Calculated properties

a single F-for-O substitution in amorphous-phase InGaZnO4 (at an O site originally bonded to Ga at 1.92 Å, Zn at 1.94 Å, Zn at 1.99 Å, Zn at 2.06 Å) was studied in r2SCAN meta-GGA (remark: a learned potential made the glass; not checked against measurements; one site in one model), where its Fermi level, counted upwards from the conduction band minimum, at which the ion takes two electrons and parts into a neutral O vacancy and a distant ion (charge +1) equals 0.82 eV.